Calculated properties

Crystal	Symmetry	Case	Method	Remark	Result
a-In–Ga–Zn–O with cation ratio In:Ga:Zn = 2:1:2	-	O atom (bonded to 1 In, 1 Ga and 1 Zn; 2.84 Å from the defect) at interstitial H (charge -1; as H on metal; nearest metals Zn at 1.7 Å, Zn at 1.7 Å, In at 2.7 Å, In at 3.2 Å and Zn at 3.4 Å)	HSE06 on r²SCAN geometries	such values missed their lab check; a learned potential made the glass; usually not the lowest form at this charge	¹⁷O quadrupolar coupling constant C_Q 5.70 MHz
amorphous In-Ga-Zn oxide (In:Ga:Zn = 1:1:2)	-	In atom (bonded to 4 O and 1 H; to 4 O without the defect; 2.15 Å from the defect) at interstitial H (charge -1; as H on metal; nearest metals Zn at 1.7 Å, Zn at 1.9 Å, In at 2.2 Å, Zn at 2.7 Å and Ga at 3.5 Å)	DFT (r2SCAN)	not checked against measurements; a learned potential made the glass; usually not the lowest form at this charge; without the cell's charged background, about 0.2 eV higher per unit of positive charge; with the core hole its sign may differ	initial-state ΔBE(In 1s) vs. the In mean in the defect-free film 0.39 eV; initial-state In 1s core-level shift (CLS) from the same atom's binding energy in the pristine structure -0.28 eV
c-silicon	-	(N(Si)–V(Si)) defect complex, lowest-energy state along the hop path	DFT-PBEsol	the same calculation in r2SCAN missed its lab check	V_rel (q = 0) -37.0 Å^3
OH-terminated amorphous SiO2 (4.1 OH nm⁻²)	-	reaction [C2H3O2]* + Ru(tmm)(CO)3 → [C2H3O2]Ru(tmm)(CO)2* + CO (Ru(tmm)(CO)3 = tricarbonyl(trimethylenemethane)ruthenium) at a full inhibitor layer of acetic acid (bound by AcOH + OH* → C2H3O2* + H2O; 3.4 per nm²), less one molecule per cell,, simulation cell cross-section 1.45 nm²	HSE06-D3(BJ)//r²SCAN+rVV10	not checked against measurements; an unconfirmed saddle; one patch of a glass that a learned potential made; the slab has a lower form	energy of the transition state with respect to the separated reactants 1.32 eV; activation energy E_a referenced to the adsorbed state 1.97 eV
antipolar Hf0.5Zr0.5O2, orthorhombic, SG 61 (Pbca)	-	relaxed lattice parameters and positions (zero stress), one Hf16Zr16O64 SQS, no configurational averaging	r²SCAN+rVV10	-	effective number of nearest neighbors of Hf 6.9; average bond distance of Hf to its bonded neighbors 2.136 Å; effective number of nearest neighbors of Zr 6.8; average bond distance of Zr to its bonded neighbors 2.148 Å; effective number of nearest neighbors of O 3.5; average bond distance of O to its bonded neighbors 2.140 Å
InGaZnO4	P2/m	Si on Ga's site next to a vacancy of Ga, Ga and Zn ordered in rows, charge -1, spin 1/2, about C1 symmetry, nucleus: Si with 4 O at 1.60 to 1.68 Å, part of the defect, 5.35 Å from the atom with the most spin	hybrid DFT (HSE06)	this charge is never the stable one; the isotropic part lacks core polarization	weakest principal silicon-29 hyperfine coupling 0.10 MHz; ²⁹Si principal hyperfine coupling constant (intermediate in magnitude) 0.13 MHz; ²⁹Si A-tensor eigenvalue of greatest magnitude -0.14 MHz
gas-phase reaction Ti(C5Me5)Et3 → Ti(C5Me5)HEt2 + C2H4	-	-	transition-state theory on ωB97M-V//PBE0-D3(BJ)	not checked against measurements	log10 of the HPL rate constant k∞ in s⁻¹ at 200 °C -2.1; log10 of the HPL rate constant k∞ in s⁻¹ at 300 °C 0.6; log10 of the HPL rate constant k∞ in s⁻¹ at 400 °C 2.4
clean copper (111) surface	-	reaction Hf(OtBu)4 → C16H35HfO4* + H* (by C-H scission; Hf(OtBu)4 = tetrakis(tert-butoxo)hafnium) at a full inhibitor layer of butanethiol (bound by BuSH → C4H9S* + ½ H2; 6.1 per nm²), simulation cell cross-section 1.48 nm²	r²SCAN+rVV10	not checked against measurements; a surface atom is drawn up, over an unknown barrier; from a constrained structure, not a true saddle	energy of the transition state with respect to the separated reactants 3.76 eV; activation energy E_a referenced to the adsorbed state 4.32 eV; transition-state destabilization by the inhibitor (positive if raised), inhibited minus uninhibited surface at their respective best sites 4.10 eV
decomposition of surface-bound COOH to surface-bound CO and OH on aluminum-terminated Al3Ti(110)	-	-	harmonic transition-state theory on r²SCAN+rVV10//rev-vdW-DF2	the same calculation in rev-vdW-DF2 missed its lab check on barriers	log10 of the forward rate constant in s⁻¹ at 200 °C 9.5; log10 of the forward rate constant in s⁻¹ at 300 °C 10.1; log10 of the forward rate constant in s⁻¹ at 400 °C 10.5; log₁₀(k_−1/s⁻¹), reverse step, per site with θ = 1 for each reacting adsorbate, T = 300 °C -1.9
Si(CH3)3–OSiH3 + H3O⁺(aq) (Si–O acid hydrolysis, low-k OSG cluster model)	-	with 3 extra water molecules treated explicitly, 1 mol L⁻¹ etchant, direct pathway involving no adduct	ωB97M-V/C-PCM//B3LYP-D4	this method missed its lab check; probably too high, as the hydronium must stay beside the bond	complexation free energy at 25 °C (reactant complex minus separated reactants) 40.2 kJ mol⁻¹; free energy of activation (ΔG‡) measured from the separate reactants for replacing one Si-O bond by a new Si-O bond with 2 hydrogen transfers at 25 °C 98.4 kJ mol⁻¹; relative Gibbs energy of the post-reaction complex (25 °C, separated reactants as zero) 53.9 kJ mol⁻¹
vacuum-separated HfO2 (111) slab containing 5 cation planes and constructed from the non-centrosymmetric orthorhombic structure (space group Pca2_1)	-	polar axis [001], NH occupying surface O sites at a coverage of 4 per 45 Å² on each face	r²SCAN+rVV10	not checked against measurements	mean bond length ⟨d⟩ between NH and its 2 cation neighbours on the face with negative bound charge 2.09 Å; ⟨q_Bader⟩ for NH coordinated by 2 cations on the negative polar face -1.19 e; mean bond length ⟨d⟩ between NH and its 3 cation neighbours on the face with negative bound charge 2.27 Å; ⟨q_Bader⟩ for NH coordinated by 3 cations on the negative polar face -1.24 e; mean bond length ⟨d⟩ between NH2 and its 2 cation neighbours on the face with negative bound charge 2.29 Å; ⟨q_Bader⟩ for NH2 coordinated by 2 cations on the negative polar face -0.63 e
Ru(CH3C(CH2)C(CH2)CH2)(CO)3(ads) on Ru(10-15)	-	-	RPBE//rev-vdW-DF2	the same calculation in rev-vdW-DF2 missed its lab check; some starts fell apart, so it may be short-lived	energy of formation from Ru(s), CH4(g), H2O(g) and H2(g) 11.03 eV